DFT results

crystal & space group & case & functional & remark & result \\
\hline
isolated Ir atom on a suspended pristine 1T-TiS$_2$ monolayer & - & - & rev-vdW-DF2 on r²SCAN+rVV10 geometries & not checked against measurements & permeation barrier across the sheet, referenced to the landing site 1.30 eV; penetration barrier through the sheet from the most stable site 1.37 eV \\
gas-phase reaction TaCl3(OiPr)2 → TaCl2(OiPr)2 + Cl & - & - & a collision-limit estimate on ωB97M(2)//PBE0-D3(BJ) & not checked against measurements & upper-bound log10 k(p→∞) at 200 °C, with k in s⁻¹ -27.7; upper-bound log10 k(p→∞) at 300 °C, with k in s⁻¹ -19.8; upper-bound log10 k(p→∞) at 400 °C, with k in s⁻¹ -14.2 \\
monoclinic hafnium oxide & P2$_1$/c, No. 14 & strontium–hydrogen defect pair ($\mathrm{Sr_{Hf}}$–$\mathrm{H_{i}}$), total spin moment of 1 μB in the -2 charge state and 0 μB in the -3 charge state & r²SCAN & one charge is never the lowest (negative U); the pair isn't bound at some charges; such values missed their lab check & lattice relaxation energy in charge state -2, starting from the relaxed structure of charge state -3 1.42 eV; lattice relaxation energy in charge state -3, starting from the relaxed structure of charge state -2 2.15 eV \\
gaseous PbMe2 & - & name: dimethyllead & ωB97M-V without VV10//ωB97X-D3(BJ) & - & electric dipole moment 0.63 D \\
amorphous InGaZnO4 of low density (4.75 g/cm³) & - & O atom (bonded to 2 In and 1 Ga at 1.84 to 2.08 Å), defect-free, quenched sample 2 & HSE06 on r²SCAN geometries & such values missed their lab check; a learned potential made the glass & nuclear quadrupole coupling constant C_Q of ¹⁷O 5.02 MHz \\
the gas-phase silylation Ru(Me-amd)2(CO)2 + SiH4 → Ru(Me-amd)(SiH3)(CO)2 + HMe-amd & - & HMe-amd: N,N'-dimethylacetamidine, Me-amd: N,N'-dimethylacetamidinate & ωB97X-D3(BJ) & - & entropy change from separated reactants to the transition state on the singlet potential energy surface at 298 K and 1 bar -179.0 J/(mol K); zero-point energy correction to the activation enthalpy from separated reactants (singlet pathway) 9.3 kJ/mol \\
the reaction Ta(NH2)(HI)* → Ta(NH2)* + HI* on N-terminated ε-TaN(10-11) & - & - & optB88-vdW//rev-vdW-DF2 & the same calculation in rev-vdW-DF2 missed its lab check & activation energy from the adsorbed reactant 0.32 eV \\
amorphous Al$_2$O$_3$ with 7.2 OH/nm² & - & reaction Mo(CO)6 → Mo(CO)5* + CO at a full inhibitor layer of benzotriazole (bound by benzotriazole + OH* → C6H4N3* + H2O; 3.6 per nm²), 1.11 nm² periodic slab, gas held at 10 Pa & transition-state theory on ωB97M-V//r²SCAN+rVV10 & not checked against measurements; from a constrained structure, not a true saddle; one patch of a glass that a learned potential made; the final products' energy is unknown; the slab has a lower form; with estimated vibrations & log10 of net reaction events per site per second at 150 °C, disregarding competing reactions -62.3; log10 of net reaction events per site per second at 250 °C, disregarding competing reactions -50.5; log10 of net reaction events per site per second at 350 °C, disregarding competing reactions -42.4 \\
tausonite (strontium titanate) & - & chromium in an interstitial position, under the most favourable growth conditions for the dopant, Δμ_Cr = 0 eV relative to the elemental phase & r²SCAN with HSE06 band edges & a lower state may be missing; an unsure finite-size correction; not checked against measurements & ΔE$_f$(q = +6) with the Fermi energy at the VBM -7.83 eV; ΔE$_f$(q = +5) with the Fermi energy at the VBM -7.29 eV \\
Si-H bond breaking in SiHF$_2$-H (etchant: HF, solvent: water) & - & 3 additional explicit H₂O, etchant at 1 mol L⁻¹, associative reaction path & LC-ωPBE-D3(BJ)/SMD//B3LYP-D4 & this method missed its lab check & Gibbs energy of activation at 25 °C taken as the largest increase from the reactants or any preceding minimum 59.4 kJ/mol; log10 of the pseudo-first-order Eyring rate constant per bond in s⁻¹ at 25 °C and 1 mol/L etchant 2.4 \\
intermediate of the gas-phase ligand exchange Ni(CH2CHCH2)Cp + Al(CH3)3 → Ni(CH2CHCH2)(CH3) + Al(CH3)2Cp & - & singlet spin state, old bonds retained alongside the new & ωB97X-D3(BJ) & - & r(Al–C) for the bond made in the reaction 2.14 Å; bond order (Mayer) of the Al–C bond formed on going from reactants to products 0.79 \\
hydrolysis of the Si–H bond of SiH$_3$-H in water & - & direct pathway with no adduct intermediate, in pure water, 3 extra water molecules treated explicitly & ωB97M-V/SMD//B3LYP-D4 & this method missed its lab check & E$_{elec}$(RC) rel. to isolated reactants -11.3 kJ/mol; electronic energy of the transition state relative to the separated reactants (Si-O forms, Si-H breaks and 4 H transfers) 94.6 kJ/mol; ΔE$_{el}$(separated reactants → product complex) -51.8 kJ/mol \\
Al (aluminum) & Fm$\bar{3}$m, No. 225 & shear plane (111), shear direction [$\bar{1}$$\bar{1}$2], remaining stresses zero & r²SCAN & past the first instability in r2SCAN & Cauchy shear stress τ under 17.5% shear deformation 6.54 GPa; Cauchy shear stress τ under 21% shear deformation 6.95 GPa; Cauchy shear stress τ under 22.6% shear deformation 6.98 GPa; Cauchy shear stress τ under 24.5% shear deformation 6.93 GPa; Cauchy shear stress τ under 28% shear deformation 6.63 GPa \\
otherwise H-covered Si(001)-2×1 with unrebonded SB steps & - & reaction AsH3(g) → AsH2* + H* (dissociative adsorption) at two neighbouring atoms of a step's edge (bare Si and bare Si), 4.73 nm² cell & r²SCAN+rVV10 & this method missed its lab check on barriers; a spin crossing wasn't calculated & E$_a$ (relative to the adsorbed state) 0.08 eV; ΔE$_{TS}$ with reactants at infinite separation as reference -0.55 eV; reverse activation energy 2.03 eV \\
NaCl-type Al$_{0.67}$Sc$_{0.33}$N with Gd substituting 2.08% of the cations & - & 0 GPa, Al$_{31}$Sc$_{16}$GdN$_{48}$ quasirandom supercell, single configuration & r²SCAN & the same calculation in r2SCAN+rVV10 missed its lab check & energy relative to the wurtzite-type (B4) structure 169.7 meV per formula unit \\
Lu3Ge4 & Cmcm & r2SCAN structure, axes a < b < c & LAK & - & v$_F$ (Fermi-surface average) 6.43 ×10⁵ m/s \\